Task: estimate the DFT-LDA result for cubic Fe3AlC (Pm-3m) (on the lattice of Ti3AlC).
Answer: magnetic moment 1.21 μB/atom

Task: estimate the r2SCAN meta-GGA result for trigonal ZnGeN2 (P3m1).
Answer: density ρ 5.978 g/cm3, mean nearest-neighbour (NN) spacing 1.870 Å, lattice parameter a 3.170 Å, c 5.298 Å and closest interatomic contact involving zinc 1.964 Å

Q: What does DFT (PBE) give for Li2ScTaS4 (P2/m) (-1.5% uniaxial strain along [010])?
A: The N(E) within ~0.2 eV of E_F is 0.332 states/eV per atom, the strain energy per atom is 1.662 meV per atom and the applied uniaxial stress (σ > 0 for tension) is -2.073 GPa.

Q: What does PET-OMAD-S+D3(BJ) (machine-learned potential) give for trigonal InGa5Al2Te8 (P3m1)?
A: The bulk modulus B_0 is 34 GPa.

Task: estimate the DFT (PBEsol) result for a sheet of Hf2ZrTiS8.
Answer: valence band maximum below the vacuum level 6.16 eV

Task: estimate the DFT (PBE) result for HfMn6Sn6 (P6/mmm) (remark: doubtful: it includes the strain energy of another functional's geometry).
Answer: E_f -0.05 eV atom⁻¹

Q: What does PBE+D3(BJ) give for trigonal Ga8SeS7 (P3m1) (at 0.5 GPa)?
A: The calculated smallest direct gap is 1.522 eV.

Q: What does PBE+U give for orthorhombic GdRu2B2 (Fddd)?
A: The E_f is -0.51 eV atom⁻¹.

Task: estimate the MACE-MPA-0 (machine-learned potential) result for LiMn2O3 (C2/c) (remark: not the ground state).
Answer: minimum optical phonon frequency ω_min at the Γ point (imaginary modes negative) 71.42 cm⁻¹

Task: estimate the PBE+U result for monoclinic Cr2V3O9 (Cc).
Answer: largest on-site spin moment 3.710 μ_B

Q: What does r2SCAN meta-GGA give for VZrTi2N4 (C2/m)?
A: The magnetic moment is 0.18 μB/atom.

Task: estimate the DFT (PBEsol) result for clinocervantite (SbO2) (-0.8% uniaxial strain along [001]).
Answer: direction-averaged hole mass m_h (harmonic mean) 1.226 m_e, strain energy per atom 0.453 meV per atom and applied uniaxial stress (σ > 0 for tension) -1.146 GPa